Within HSE06, orthorhombic K2PdS2 [#71] is found to have a calculated least direct gap of 2.82 eV.
SrO2 [I4/mmm] was studied in r2SCAN, of the electrons alone, at long wavelengths, where its refractive index equals 1.761 and its birefringence equals 0.083.
trigonal Ca3Mg2Cu2As4 [#164] was studied in r2SCAN+rVV10, from the elastic constants, where its longitudinal sound speed of a polycrystal equals 5.44 km/s, its shear sound speed of a polycrystal equals 3.29 km/s and its Debye temperature from the elastic constants equals 391 K.
orthorhombic MgNiSb [#62] was studied in PBEsol, where its density equals 6.27 g/cm³ and its states at Fermi level equals 0.43 per eV per atom.
Within PBE, NaSnSbS3 [P3m1] is found to have an energy of formation of -0.57 eV/atom.
hexagonal CaZn2Al3 [#191] was studied in r²SCAN, where its width of the hyperbolic range of photon energy equals 0.00 eV, its chroma C* equals 5, its lightness L* equals 85, its redness a* equals 4, its yellowness b* equals -3 and its least plasma energy over polarisations equals 6.53 eV.
Within r2SCAN+rVV10, tetragonal SrBeI4 [#88] is found to have a mean electron mass of 0.68 m_e.
Within HSE06, monoclinic Zn2Sb3Br [#15] is found to have a calculated least direct gap of 1.96 eV, a density of 5.40 g/cm³ and an energy above competing phases of 35 meV/atom.
orthorhombic Na2SrZnSb2 [#26] was studied in r2SCAN, of the electrons alone, at long wavelengths, where its birefringence equals 0.318 and its refractive index equals 3.241.
Within r²SCAN, tetragonal CaScO2 [#141] is found to have a calculated band gap of 0.00 eV.
Within LDA, Ta4NiSi [P4/nbm] is found to have a net moment of 0.00 μB/atom.
Within the Bethe-Salpeter equation (on r2SCAN's bands), monoclinic Lu(SeO3)F [#11] is found to have a binding energy of the lowest singlet exciton by the Bethe-Salpeter equation of 1.418 eV, a height of the first bright exciton above the lowest singlet of 0.000 meV, a separation of the lowest singlet from the first that isn't dark of 0.000 meV, a total oscillator strength of the first bright exciton of 0.70 per nm³, a best-polarised oscillator strength of the first bright exciton of 2.1 per nm³ and a height of the lowest singlet exciton above the lowest triplet of 935.0 meV.